Task: estimate the r2SCAN+rVV10 result for neutral v_Zr (8-fold site) in O8PbZr3 (#121) (24-atom cell).
Answer: net spin magnetic moment per cell 4 μB and largest atomic spin magnetic moment 0.774 μB

Task: estimate the PBEsol result for the La4Se5Sr(110) surface (#139) (6.0 Å film).
Answer: average DOS within approximately ±0.2 eV of the Fermi level 0.529 states/eV per atom

Task: estimate the TM result for neutral v_La in LaNaSe2 (#166) (52-atom cell, from the pure elements) (remark: doubtful: it includes the strain energy of another functional's geometry).
Answer: ΔEf 9.16 eV

Task: estimate the r²SCAN result for neutral v_Rh in rhodium(III) fluoride (RhF3) (#227) (32-atom cell).
Answer: net spin magnetic moment per cell 3 μB and largest atomic spin magnetic moment 0.595 μB

Q: What does r²SCAN give for PtSnTe (#29) (remark: doubtful: the gap is so narrow that the bands may be crossed or inverted)?
A: The computed minimum direct band gap is 0.249 eV.

Q: What does PBEsol give for the (101) surface of LaOBr (P4/nmm) (14.3 Å film)?
A: The ionisation energy is 4.37 eV.

Task: estimate the PBEsol result for C6IrN2P4RhSr6 (#6).
Answer: incompressibility 32 GPa

Task: estimate the PBEsol result for neutral Mn_Si in CeMnSi (#129) (24-atom cell).
Answer: mean outward relaxation of the nearest neighbours around the defect -0.099 Å and maximum displacement of a host atom from its unrelaxed position 0.127 Å

Task: estimate the PBEsol result for the AgGaSr2(110) surface (#123) (8.1 Å film).
Answer: surface energy γ 0.60 J/m²

Q: What does PBEsol give for the CoMoNi2(001) surface (#63) (6.2 Å film)?
A: The average DOS within approximately ±0.2 eV of the Fermi level is 0.832 states/eV per atom.

Task: estimate the HSE06 result for a neutral Mo vacancy (next to 4 Se and 2 Te) in WMoSe2Te2 (Pmm2) (24-atom cell, from the pure elements) (remark: doubtful: it includes the strain energy of another functional's geometry).
Answer: ΔEf 5.16 eV

Task: estimate the r²SCAN result for the Ga3MnY2(10-10) surface (#194) (14.3 Å film).
Answer: net spin moment 0.60 Bohr magnetons per atom

Q: What does r2SCANh give for In2GaBP4 (Pmm2) (remark: doubtful: it includes the strain energy of another functional's geometry)?
A: The alloy formation enthalpy from the Pmm2 parent compounds Ga3BP4 and In3BP4 is 37.51 meV/atom.

Task: estimate the HSE06 result for CaCuLaNi (#38) (remark: doubtful: it includes the strain energy of another functional's geometry).
Answer: formation enthalpy -0.17 eV atom⁻¹

Task: estimate the PBEsol result for Ag_Mg in MgPb3S4 (#12) (1 in 6).
Answer: substitutional energy 3.02 eV

Q: What does WC give for the AgNiSr3(010) surface (#12) (8.2 Å film) (remark: doubtful: the cells may differ in a second way, such as a distortion that only some of them made, so their differences needn't come from the stated change)?
A: The WF is 1.02 eV.

Task: estimate the PET-OMat-S (machine-learned potential) result for ordered Zr0.75Ti0.25CoGe (#8).
Answer: polycrystalline transverse sound velocity 2.854 km/s and θD^el 380.9 K

Task: estimate the PBEsol result for the (11-20) surface of In5Te2SeS2 (R-3m) (6.2 Å film).
Answer: average DOS within approximately ±0.2 eV of the Fermi level 0.238 states/eV per atom

Task: estimate the r2SCAN+D3(BJ)-ATM result for the AlLa6Te2(10-10) surface (#189) (7.5 Å film).
Answer: average DOS within approximately ±0.2 eV of the Fermi level 1.359 states/eV per atom

Q: What does PBEsol give for the AuLaS2(010) surface (#12) (9.2 Å film)?
A: The computed energy band gap is 1.50 eV.

Task: estimate the r2SCAN+rVV10 result for neutral Va_V in Ni5V (#65) (36-atom cell, Ni-rich) (remark: doubtful: it includes the strain energy of another functional's geometry).
Answer: ΔEf 2.17 eV

Task: estimate the r²SCAN result for neutral Sr_Cd in Cd2K2O4Sr (#12) (27-atom cell).
Answer: computed largest gap near EF 1.567 eV and computed gap between the highest occupied and lowest unoccupied levels 1.567 eV

Q: What does r²SCAN give for neutral v_Cs in As3CsMg2Zn2 (#115) (32-atom cell)?
A: The mean outward relaxation of the nearest neighbours around the defect is -0.006 Å and the maximum displacement of a host atom from its unrelaxed position is 0.065 Å.

Task: estimate the TM result for Hg_Zn (8-fold site) in Ag4InSr2Zn3 (#21) (1 in 9) (remark: doubtful: it includes the strain energy of another functional's geometry).
Answer: substitutional energy -0.38 eV

Q: What does LDA give for Cu7Pt5 (#156)?
A: The average DOS within approximately ±0.4 eV of the Fermi level is 0.532 states/eV per atom.

Task: estimate the SevenNet-0 (machine-learned potential) result for the Ge2Ru3Sc3Si(10-10) surface (#189) (17.9 Å film).
Answer: surface energy γ 1.60 J/m²

Q: What does LDA give for Sc2Zn3Al (P63/mmc)?
A: The average DOS within approximately ±0.4 eV of the Fermi level is 0.800 states/eV per atom.

Q: What does PBEsol give for the Fr2Te3Zn2(010) surface (#12) (4.5 Å film) (remark: doubtful: the cells may differ in a second way, such as a distortion that only some of them made, so their differences needn't come from the stated change)?
A: The conduction band minimum below the vacuum level is 2.31 eV.

Q: What does r²SCAN give for neutral v_In in FrInO2 (#122) (32-atom cell, from the pure elements)?
A: The ΔEf is 8.42 eV.

Q: What does HISS give for the (11-20) surface of α-Ga2O3 (R-3c) (5.0 Å film)?
A: The computed minimum direct band gap is 4.228 eV.
In experiments on bulk Ga2O3 (α (corundum), R-3c), the smallest direct gap is 5.3 eV.

Q: What does PBEsol give for the NTi3Zn2(001) surface (#213) (10.1 Å film)?
A: The surface energy γ is 2.39 J/m².

Q: What does r²SCAN give for Sn_Ga in GaMn2Zn (#123) (1 in 8)?
A: The lattice parameter along the a axis is 3.936 Å, the c-axis lattice parameter is 3.708 Å, the ⟨d⟩ from the doped site to its 12 NNs is 2.787 Å and the relative change in volume per atom is 5.027 %.